Computed values

CH3C(CH2)NH2 on Al/Cu-terminated θ-CuAl2(101) by rev-vdW-DF2 → nearest surface Al distance from adsorbate C 2.19 Å, r_max(C–C), adsorbate-internal bonds 1.49 Å, C–N bond length in the adsorbate 1.34 Å
cyclic C(CH2CH3)CH2CH2CHCH adsorbed on Al-terminated NiAl(100) by rev-vdW-DF2 → nearest surface Al distance from adsorbate C 2.02 Å, nearest surface Al distance from adsorbate H 1.97 Å, r_max(C–C), adsorbate-internal bonds 1.57 Å, C–H bond length in the adsorbate 1.14 Å